DFT results

Q: What does HSE06 give for oxygen vacancy with 2 incorporated fluorine atoms near the interface of amorphous SiO₂ on amorphous InGaZnO₄ (1.2 Å into the a-InGaZnO₄ from interface 2) (remark: one site in one model; includes a wider rearrangement of the stack; a lower structure may be missing; not checked against measurements)?
A: The binding energy (positive if bound) relative to 2 free F atoms (Fermi level at the VBM of amorphous InGaZnO4) is 4.51 eV and the binding energy (positive if bound) relative to 2 free F atoms (Fermi level at mid-gap of amorphous InGaZnO4) is 7.13 eV.

Task: estimate the HISS result for oxygen vacancy with 2 incorporated fluorine atoms near the interface of amorphous Al₂O₃ on amorphous InGaZn₄O₇ (0.2 Å into the a-InGaZn₄O₇ from interface 2) (remark: one site in one model; a lower structure may be missing; not checked against measurements).
Answer: binding energy (positive if bound) relative to 2 free F atoms (Fermi level at the VBM of amorphous InGaZn4O7) 4.28 eV and binding energy (positive if bound) relative to 2 free F atoms (Fermi level at mid-gap of amorphous InGaZn4O7) 7.68 eV

Q: What does r2SCAN give for oxygen vacancy with 2 incorporated fluorine atoms near the interface of amorphous Al₂O₃ on amorphous SiO₂ (0.6 Å into the a-Al₂O₃ from interface 1) (remark: one site in one model; a lower structure may be missing; not checked against measurements)?
A: The binding energy (positive if bound) relative to 2 free F atoms (Fermi level at the VBM of amorphous Al2O3) is 7.35 eV.

Task: estimate the HISS result for oxygen vacancy with 2 incorporated fluorine atoms near the interface of amorphous HfO₂ on amorphous InGaZn₄O₇ (1.8 Å into the a-HfO₂ from interface 1) (remark: one site in one model; the defect moves or rebonds away from this site; a lower structure may be missing; not checked against measurements).
Answer: binding energy (positive if bound) relative to 2 free F atoms (Fermi level at the VBM of amorphous InGaZn4O7) 2.24 eV, binding energy (positive if bound) relative to 2 free F atoms (Fermi level at mid-gap of amorphous InGaZn4O7) 5.63 eV and binding energy (positive if bound) relative to 2 free F atoms (Fermi level at the CBM of amorphous InGaZn4O7) 9.03 eV

Task: estimate the r2SCAN result for oxygen vacancy with 2 incorporated fluorine atoms near the interface of amorphous HfO₂ on amorphous InGa₃Zn₂O₈ (2.5 Å into the a-InGa₃Zn₂O₈ from interface 1) (remark: one site in one model; includes a wider rearrangement of the stack; a lower structure may be missing; not checked against measurements).
Answer: binding energy (positive if bound) relative to 2 free F atoms (Fermi level at the VBM of amorphous InGa3Zn2O8) 5.43 eV, binding energy (positive if bound) relative to 2 free F atoms (Fermi level at mid-gap of amorphous InGa3Zn2O8) 7.14 eV and binding energy (positive if bound) relative to 2 free F atoms (Fermi level at the CBM of amorphous InGa3Zn2O8) 8.85 eV

Task: estimate the r2SCAN result for an O vacancy with added 2 F near the interface of amorphous HfO2 on amorphous InGaZnO4 (6.3 Å into the amorphous InGaZnO4 from interface 1) (remark: one site in one model; includes a wider rearrangement of the stack; not checked against measurements).
Answer: binding energy (positive if bound) relative to 2 free F atoms (charge 0 before and after) 9.26 eV

Q: What does HSE06 give for an O vacancy with added 2 F near the interface of amorphous Al2O3 on amorphous In3GaZn2O8 (0.6 Å into the amorphous In3GaZn2O8 from interface 2) (remark: one site in one model; a lower structure may be missing; not checked against measurements)?
A: The binding energy (positive if bound) relative to 2 free F atoms (Fermi level at the VBM of amorphous In3GaZn2O8) is 5.08 eV, the binding energy (positive if bound) relative to 2 free F atoms (Fermi level at mid-gap of amorphous In3GaZn2O8) is 7.34 eV and the binding energy (positive if bound) relative to 2 free F atoms (Fermi level at the CBM of amorphous In3GaZn2O8) is 9.60 eV.

Task: estimate the r2SCAN result for an O vacancy with 2 added F atoms near the amorphous Al₂O₃/bixbyite In₂O₃(001) interface (0.1 Å into the a-Al₂O₃ from interface 1) (remark: one site in one model; includes a wider rearrangement of the stack; not checked against measurements).
Answer: binding energy (positive if bound) relative to 2 free F atoms (charge 0 before and after) 9.98 eV